DFT results

Compound; Symmetry; Method; Largest atomic moment [μB]; Magnetisation [T]; Lead of parallel spins over the best other order [meV per magnetic atom]
FeBi₃O₇; P2₁; r2SCAN+U; 3.90; 0.00; -35